First-principles data

V$_{2}$H (#12) by r²SCAN → E$_{form}$ -0.2 eV atom⁻¹
AlLiTe$_{2}$ (#33) by r2SCAN+rVV10 → mass per unit volume 4.03 g cm⁻³, signed distance to the hull of all other phases (positive above) -52 meV per atom, cohesive energy (E$_{coh}$) 3.42 eV atom⁻¹